Simulation summary

monoclinic HfO2 in P21/c, Au on Hf's site, charge -2, spin 1/2, about C1 symmetry, nucleus: Hf with 7 O at 2.05 to 2.29 Å, 3.04 Å from the atom with the most spin by DD-PBE0 on HSE06 geometries (remark: hardly checked against measurements for such a metal; the isotropic part lacks core polarization) -> isotropic ¹⁷⁷Hf hyperfine coupling a -5.20 MHz, axial ¹⁷⁷Hf hyperfine coupling b (A∥ = a + 2b) -0.24 MHz